Hf adatom at a close-packed V(110) step was studied in r2SCAN+rVV10 (remark: this method missed its lab check on barriers; the program warned about an electronic state), where its hopping barrier along the step's foot equals 0.411 eV.

a single Mo adatom at an A step (with a square microfacet) of Zr(0001) was studied in RPBE (remark: the same calculation in r2SCAN+rVV10 missed its lab check on barriers; the slab's magnetism may be an artefact), where its hopping barrier along the step's foot equals 0.861 eV and its barrier for descending the step by exchange, from its upper edge equals 0.082 eV.

Within RPBE, W adatom at a close-packed Pt(100) step (remark: the same calculation in r2SCAN+rVV10 missed its lab check on barriers; the adatom is metastable, as it's lower once it enters or rearranges the surface) is found to have a hopping barrier along the step's foot of 1.099 eV, a barrier for descending the step by a hop, from its upper edge of 2.090 eV and a barrier for descending the step by exchange, from its upper edge of 0.091 eV.